| crystal | space group | functional | MAE/V [MJ/m³] | MAE [meV per magnetic atom] |
|---|---|---|---|---|
| V2TeSe3 | Pm | r²SCAN + spin-orbit coupling | 0.052 | 0.021 |